TaW3S4Se4 [Pm], Sb on the W site (site 3 of 3), 1 in every 6 substituted | HSE06+D3(BJ) (remark: doubtful: it includes the strain energy of another functional's geometry) | substitution energy: 5.07 eV
L12 TiIr3, vanadium on the Ti site, 1 in every 8 substituted | HSE06 (remark: doubtful: it includes the strain energy of another functional's geometry) | substitution energy: 0.91 eV
In2B5N7 [Cm], Si on the B site (site 4 of 5), 1 in every 15 substituted | PBEsol (remark: doubtful) | substitution energy: 0.35 eV
SrPt3Si2 [P63/mmc], Au on the Pt site (7-fold site), 1 in every 18 substituted | HSE06 | substitution energy: 1.36 eV
LaYGeSe [R3m], P on the Ge site, 1 in every 7 substituted | vdW-DF3-opt2 (remark: doubtful: it includes the strain energy of another functional's geometry) | substitution energy: -1.84 eV
ZrGaAl2 [I4/mmm], Sn on the Ga site, 1 in every 9 substituted | r2SCAN | substitution energy: 0.53 eV
GaAl5Sb6 [R3], Sn on the Ga site, 1 in every 4 substituted | optB88-vdW (remark: doubtful: it includes the strain energy of another functional's geometry) | substitution energy: 0.95 eV
Sc2RuZn4 [P4/nmm], Cd substituting for Zn, 1 in 16 | SevenNet-0 (machine-learned potential) | substitution energy: 0.45 eV
In6P3As2Sb [P1], Te on the As site, 1 in every 6 substituted | BEEF-vdW (remark: doubtful: it includes the strain energy of another functional's geometry) | substitution energy: 0.21 eV
Zn3Si3WO12 [R3], Hg on the Zn site, 1 in every 6 substituted | HSE06 | substitution energy: 2.75 eV
TaO2F [Imma], Hf on the Ta site, 1 in every 8 substituted | r2SCAN (remark: doubtful) | substitution energy: 0.99 eV
Ta2Sn3Se10 [P-1], Bi on the Sn site (site 1 of 2), 1 in every 6 substituted | rVV10 | substitution energy: 0.45 eV